[EAM (force field)] WPt [P4/mmm], uniaxial [110] strain of -3%: energy relative to the unstrained structure = -0.864 meV atom⁻¹, tension-positive uniaxial stress = 0.707 GPa
[PBE+D3(BJ)] CdSe [P3₂21], constrained to the HgSe lattice (remark: doubtful: the cell may not be fully relaxed): ⟨dNN⟩ = 2.683 Å, average Cd-site bond length (2 nearest neighbors) = 2.683 Å
[PBEsol] PdNi₂ [Immm]: D(E) averaged from about 0.2 eV below to about 0.2 eV above EF = 1.625 states/eV per atom, avg. Fermi velocity vF = 2.472 10⁵ m/s, DOS spin polarization near EF = -80.61 %, maximum site-projected spin moment = 0.702 μ_B
[r²SCAN] SnC [R3m]: mean atomic volume = 16.1 Å^3/atom
[PBE] K₄ZnPAs [R3m] (remark: doubtful): average high-frequency dielectric constant = 4.887
[PBE] LiMg2Zn [Fm-3m]: C44 = 48.99 GPa, Poisson's ratio (Voigt–Reuss–Hill average) = 0.196, longitudinal wave velocity of the polycrystalline aggregate = 5.469 km/s, isotropic aggregate VS = 3.364 km/s, elastic-constant Debye temperature TD = 420.4 K
[PBEsol] ThPt₂Si₂ [I4/mmm], (100) plane strained biaxially by -3.6%, remaining dimensions unchanged: D(E) averaged from about 0.2 eV below to about 0.2 eV above EF = 0.463 states/eV per atom, energy relative to the unstrained structure = 67.44 meV atom⁻¹, half-trace of the in-plane stress tensor (compression negative) = -18.73 GPa
[PBEsol] L12 TiZn₃, uniaxial [110] strain of +1%: mass density = 7.065 g/cc, ⟨dNN⟩ = 2.717 Å, shortest Zn–X distance (X in the first shell) = 2.717 Å, longest Zn–neighbour distance in the first coordination sphere = 2.753 Å, mean transverse strain ε_trans = -0.403 %
[PBE] ScInN2 [R-3m]: compression modulus = 179 GPa
[HSEsol] LiCoOSe [R3m], under an applied pressure of 6 GPa: calculated band gap = 2.37 eV
[LDA] B2 ScAl [Pm3̄m], -1.5% (001) biaxial strain: mean atomic volume = 18.0 Å^3/atom
[Stillinger-Weber (force field)] Cd₄Hg₄Te₇Se [P3m1], +1.6% (101̄0) biaxial strain: energy relative to the unstrained structure = 3.744 meV atom⁻¹, half-trace of the in-plane stress tensor (compression negative) = 1.127 GPa
[GW (G₀W₀@PBEsol)] anatase TiO₂, +1.2% (001) biaxial strain: calculated band gap = 3.48 eV; vs measured: unstrained TiO2 (anatase, I41/amd): band gap 3.2 eV (bulk value)
[PBEsol] Mg₄SeTe₃ [P4̄m2], +0.75% (100) biaxial strain (remark: without LO-TO splitting): ω_max(Γ) = 289 cm⁻¹
[PBEsol] KLuS2 [R-3m], +3% biaxial strain in the (10-10) plane, other dimensions held: wavenumber of the lowest-lying optical phonon at the Brillouin zone centre (negative if imaginary) = 81.46 cm⁻¹, average high-frequency dielectric constant = 4.982, static refractive index n(0) averaged over directions = 2.232
[PET-OMat-S (machine-learned potential)] Cu8S5Se3 [P3m1]: compression modulus = 79 GPa